DFT results

rhombohedral ordered KTa0.25Nb0.75S3 (#160) / PET-MAD-S 1.6 (machine-learned potential) (remark: doubtful: the cell and its end members may not have kept one structure) / E_mix (ref. KNbS3 and KTaS3, both R3m) 0.212 meV atom⁻¹